* monoclinic Rh₇Sn₃ [C2/m]: r2SCAN meta-GGA distance from rhodium to the closest atom in its first coordination shell 2.633 Å, longest center-to-vertex distance in the Rh coordination polyhedron 2.928 Å
* monoclinic LaYRh₂In₄ [C2/m], 4.5 GPa: r2SCAN meta-GGA (remark: doubtful) distance from rhodium to the closest atom in its first coordination shell 2.681 Å